Formula  Symmetry  Functional  Remark  Result
CoTaTe2  P3m1  r²SCAN + SOC  The undoped crystal's own electrons and holes change the coefficient by 10 μV/K or more up to 10¹⁹ per cm³ at 600 K and up to 10²⁰ at 900 K, and the second set's often at heavier doping and lower temperature too. Those values hang on the gap, and on giving electrons and holes the same relaxation time. r2SCAN usually makes a gap too narrow. HSE06 gives these bands a gap of 0.70 eV  σ/τ at zero doping and T = 300 K 0.0015 ×10¹⁸ per Ω m s; σ/τ at zero doping and T = 600 K 0.21 ×10¹⁸ per Ω m s; σ/τ at zero doping and T = 900 K 1.5 ×10¹⁸ per Ω m s
Ag2HgSnTe2S2  Fmm2  HSE06 + SOC  -  n_i(300 K) 1.3e+16 cm⁻³; n_i(600 K) 8.6e+17 cm⁻³; n_i(900 K) 4.7e+18 cm⁻³